Calculated properties

At the PET-OMat-S (machine-learned potential) level, Hf3Si8TaTi4 (space group Pm) (remark: without LO-TO splitting) shows a maximum zone-center phonon frequency (no LO-TO splitting) of 425 cm-1.
According to PBEsol, lithium gallium nitride (Li3GaN2) (space group I41/amd) (remark: without LO-TO splitting) has a maximum zone-center phonon frequency (no LO-TO splitting) of 931 cm-1.